First-principles data

the aqueous cleavage of the Si-O bond of Si(OH)2F-OH by H2F3⁻, 3 further explicit waters, etchant at 1 mol/L, associative path by r²SCAN-D4/SMD//B3LYP-D4 (remark: this method missed its lab check; the change with temperature is unreliable) -> log10 of the Eyring rate per bond in s⁻¹ (80 °C, 1 mol/L of etchant) 7.7